First-principles data

HCOOH* + I* -> HCOO* + HI* on Mo (110) by harmonic transition-state theory on rev-vdW-DF2 (remark: this method missed its lab check on barriers) → log10 of the forward rate coefficient in s⁻¹ per surface site at 200 °C, for unit coverages of the reactants 0.4, log10 of the forward rate coefficient in s⁻¹ per surface site at 300 °C, for unit coverages of the reactants 2.6, log10 of the forward rate coefficient in s⁻¹ per surface site at 400 °C, for unit coverages of the reactants 4.1, 300 °C reverse rate constant per site at unit coverages, log10(k/s⁻¹) 12.5
the reaction CH3OH* → CH3O* + H* on Ru(10-15) by harmonic transition-state theory on optB88-vdW//rev-vdW-DF2 (remark: the same calculation in rev-vdW-DF2 missed its lab check on barriers) → log10 k_fwd (s⁻¹) at 200 °C 10.0, log10 k_fwd (s⁻¹) at 300 °C 10.5, log10 k_fwd (s⁻¹) at 400 °C 10.9, 300 °C reverse rate constant per site at unit coverages, log10(k/s⁻¹) 2.4, log₁₀ of the surface reaction probability per collision from the gas phase at 300 °C 0.0
the reaction CH2CNC* → CH2C* + CN* on Rh(111) by harmonic transition-state theory on RPBE//rev-vdW-DF2 → log10 k_fwd (s⁻¹) at 200 °C 8.1, log10 k_fwd (s⁻¹) at 300 °C 9.1, log10 k_fwd (s⁻¹) at 400 °C 9.7, 300 °C reverse rate constant per site at unit coverages, log10(k/s⁻¹) 3.4